DFT results

Formula, Symmetry, Case, Theory, Result
trigonal InSnSb, #156, tin-119 Mössbauer spectra, r²SCAN+rVV10, isomer shift at Sn nuclei (CaSnO3 or SnO2 standard) 2.53 mm/s; Sn Mössbauer ΔEQ 0.24 mm/s; main component Vzz of the EFG tensor at Sn -2.92 ×10²¹ V/m²; asymmetry parameter η of the Sn EFG tensor 0.00
monoclinic Ba4SnAt4, #12, tin-119 Mössbauer spectra, r²SCAN+rVV10, isomer shift at Sn nuclei (CaSnO3 or SnO2 standard) 1.95 mm/s; Sn Mössbauer ΔEQ -0.26 mm/s; main component Vzz of the EFG tensor at Sn 3.08 ×10²¹ V/m²; asymmetry parameter η of the Sn EFG tensor 0.11
tetragonal Ca3SnTe4, #123, tin-119 Mössbauer spectra, r²SCAN+rVV10, isomer shift at Sn nuclei (CaSnO3 or SnO2 standard) 3.65 mm/s; Sn Mössbauer ΔEQ -0.43 mm/s; main component Vzz of the EFG tensor at Sn 5.15 ×10²¹ V/m²; asymmetry parameter η of the Sn EFG tensor 0.00
cubic Tl2SnCl6, #225, tin-119 Mössbauer spectra, r²SCAN+rVV10, isomer shift at Sn nuclei (CaSnO3 or SnO2 standard) 0.66 mm/s; Sn Mössbauer ΔEQ 0.00 mm/s
monoclinic CaIn2SnTe4, #10, tin-119 Mössbauer spectra, r²SCAN+rVV10, isomer shift at Sn nuclei (CaSnO3 or SnO2 standard) 3.37 mm/s; Sn Mössbauer ΔEQ 0.21 mm/s; main component Vzz of the EFG tensor at Sn -2.32 ×10²¹ V/m²; asymmetry parameter η of the Sn EFG tensor 0.86
orthorhombic Sr3Ag2Sn, #65, tin-119 Mössbauer spectra, r2SCAN, isomer shift at Sn nuclei (CaSnO3 or SnO2 standard) 2.11 mm/s; Sn Mössbauer ΔEQ -1.00 mm/s; main component Vzz of the EFG tensor at Sn 12.1 ×10²¹ V/m²; asymmetry parameter η of the Sn EFG tensor 0.05
triclinic FeAl2SnO6, #1, tin-119 Mössbauer spectra, r2SCAN, isomer shift at Sn nuclei (CaSnO3 or SnO2 standard) 0.28 mm/s; Sn Mössbauer ΔEQ -0.51 mm/s; main component Vzz of the EFG tensor at Sn 6.17 ×10²¹ V/m²; asymmetry parameter η of the Sn EFG tensor 0.19
tetragonal Ti5NbSn2, #115, tin-119 Mössbauer spectra, r2SCAN, isomer shift at Sn nuclei (CaSnO3 or SnO2 standard) 1.48 mm/s; Sn Mössbauer ΔEQ 0.16 mm/s; main component Vzz of the EFG tensor at Sn -1.78 ×10²¹ V/m²; asymmetry parameter η of the Sn EFG tensor 0.57
orthorhombic CaAu7Ga2Sn2, #65, tin-119 Mössbauer spectra, r2SCAN, isomer shift at Sn nuclei (CaSnO3 or SnO2 standard) 2.55 mm/s; Sn Mössbauer ΔEQ -1.23 mm/s; main component Vzz of the EFG tensor at Sn 13.6 ×10²¹ V/m²; asymmetry parameter η of the Sn EFG tensor 0.74
trigonal Sc3Co8Sn, #156, tin-119 Mössbauer spectra, r2SCAN, isomer shift at Sn nuclei (CaSnO3 or SnO2 standard) 1.39 mm/s; Sn Mössbauer ΔEQ -0.07 mm/s; main component Vzz of the EFG tensor at Sn 0.77 ×10²¹ V/m²; asymmetry parameter η of the Sn EFG tensor 0.66
Heusler Pd2MnSn, -, tin-119 Mössbauer spectra, r2SCAN, isomer shift at Sn nuclei (CaSnO3 or SnO2 standard) 1.38 mm/s; Sn Mössbauer ΔEQ 0.00 mm/s
trigonal Ba3GaSn2O9, #164, tin-119 Mössbauer spectra, r2SCAN, isomer shift at Sn nuclei (CaSnO3 or SnO2 standard) 0.06 mm/s; Sn Mössbauer ΔEQ 0.01 mm/s; main component Vzz of the EFG tensor at Sn -0.148 ×10²¹ V/m²; asymmetry parameter η of the Sn EFG tensor 0.00
monoclinic Mg5Ir4Sn, #12, tin-119 Mössbauer spectra, r2SCAN, isomer shift at Sn nuclei (CaSnO3 or SnO2 standard) 1.24 mm/s; Sn Mössbauer ΔEQ -0.76 mm/s; main component Vzz of the EFG tensor at Sn 8.74 ×10²¹ V/m²; asymmetry parameter η of the Sn EFG tensor 0.51
La5Sn2Te2, Cmce, 119Sn Mössbauer spectrum, r²SCAN+rVV10, isomer shift at Sn nuclei (CaSnO3 or SnO2 standard) 1.87 mm/s; Sn Mössbauer ΔEQ -1.09 mm/s; main component Vzz of the EFG tensor at Sn 13.1 ×10²¹ V/m²; asymmetry parameter η of the Sn EFG tensor 0.22
monoclinic Ba2Pd6AlSn, #12, tin-119 Mössbauer spectra, r2SCAN, isomer shift at Sn nuclei (CaSnO3 or SnO2 standard) 1.73 mm/s; Sn Mössbauer ΔEQ 1.60 mm/s; main component Vzz of the EFG tensor at Sn -19.1 ×10²¹ V/m²; asymmetry parameter η of the Sn EFG tensor 0.23
monoclinic Ca2PbSnCl8, #10, tin-119 Mössbauer spectra, r²SCAN+rVV10, isomer shift at Sn nuclei (CaSnO3 or SnO2 standard) 4.42 mm/s; Sn Mössbauer ΔEQ 0.14 mm/s; main component Vzz of the EFG tensor at Sn -1.47 ×10²¹ V/m²; asymmetry parameter η of the Sn EFG tensor 0.94
trigonal Tl2SnF6, #164, tin-119 Mössbauer spectra, r2SCAN, isomer shift at Sn nuclei (CaSnO3 or SnO2 standard) -0.22 mm/s; Sn Mössbauer ΔEQ -0.22 mm/s; main component Vzz of the EFG tensor at Sn 2.62 ×10²¹ V/m²; asymmetry parameter η of the Sn EFG tensor 0.00
trigonal Tl3Cu2SnBr9, #164, tin-119 Mössbauer spectra, r²SCAN+rVV10, isomer shift at Sn nuclei (CaSnO3 or SnO2 standard) 2.36 mm/s; Sn Mössbauer ΔEQ 0.02 mm/s; main component Vzz of the EFG tensor at Sn -0.196 ×10²¹ V/m²; asymmetry parameter η of the Sn EFG tensor 0.00
monoclinic K2SnI2Cl2, #12, tin-119 Mössbauer spectra, r²SCAN+rVV10, isomer shift at Sn nuclei (CaSnO3 or SnO2 standard) 4.16 mm/s; Sn Mössbauer ΔEQ 0.26 mm/s; main component Vzz of the EFG tensor at Sn -3.09 ×10²¹ V/m²; asymmetry parameter η of the Sn EFG tensor 0.10
monoclinic SrSn2F6, #15, tin-119 Mössbauer spectra, r2SCAN, isomer shift at Sn nuclei (CaSnO3 or SnO2 standard) 3.24 mm/s; Sn Mössbauer ΔEQ 2.06 mm/s; main component Vzz of the EFG tensor at Sn -24.8 ×10²¹ V/m²; asymmetry parameter η of the Sn EFG tensor 0.11
tetragonal Ni2IrSn, #123, tin-119 Mössbauer spectra, r2SCAN, isomer shift at Sn nuclei (CaSnO3 or SnO2 standard) 1.29 mm/s; Sn Mössbauer ΔEQ -0.59 mm/s; main component Vzz of the EFG tensor at Sn 7.18 ×10²¹ V/m²; asymmetry parameter η of the Sn EFG tensor 0.00
Au3GaSn, C2/m, 119Sn Mössbauer spectrum, r2SCAN, isomer shift at Sn nuclei (CaSnO3 or SnO2 standard) 2.30 mm/s; Sn Mössbauer ΔEQ 0.67 mm/s; main component Vzz of the EFG tensor at Sn -7.87 ×10²¹ V/m²; asymmetry parameter η of the Sn EFG tensor 0.43
Na2ZnSn2S6, Fdd2, 119Sn Mössbauer spectrum, r²SCAN+rVV10, isomer shift at Sn nuclei (CaSnO3 or SnO2 standard) 1.33 mm/s; Sn Mössbauer ΔEQ -0.73 mm/s; main component Vzz of the EFG tensor at Sn 8.09 ×10²¹ V/m²; asymmetry parameter η of the Sn EFG tensor 0.75
cubic Ti3Sn, #223, tin-119 Mössbauer spectra, r2SCAN, isomer shift at Sn nuclei (CaSnO3 or SnO2 standard) 1.47 mm/s; Sn Mössbauer ΔEQ 0.00 mm/s